DFT results

Calculations on the ScAgSn (10-10) surface (space group No. 186) (11.8 Å thick layer) with TASK yield a DOS near E_F (about ±0.2 eV) of 0.283 states/eV per atom.
Calculations on an In_Mo center (site 1 of 2) in TaMo3Se6Te2 (space group No. 187) (1 in every 12 substituted) with rVV10 (remark: doubtful: the cells may differ in a second way, such as a distortion that only some of them made, so their differences needn't come from the stated change) yield a DOS near E_F (about ±0.4 eV) of 0.443 states/eV per atom.
With r2SCAN+rVV10, we obtain for a Zn_Ni⁰ center in ZnNi2Se4 (space group No. 141) (simulation box of 28 atoms) a DOS near E_F (about ±0.4 eV) of 0.548 states/eV per atom.
Calculations on an Ir_Mn⁰ center in TiMnIrSn (space group No. 216) (simulation box of 32 atoms) with r2SCAN (remark: doubtful: the moment doesn't fit the electron count, so bands are partly filled on this k-mesh) yield a total spin moment m_s of the cell of 16.58 Bohr magnetons and a largest atomic spin magnetic moment of 3.452 Bohr magnetons.